DFT results

[r²SCAN] Bi2Ca3O (#55): formation energy = -1.59 eV per atom
[r2SCAN+U] SrCaCuP2O8 (#2), (01-1) surface plane: surface energy = 0.57 J/m²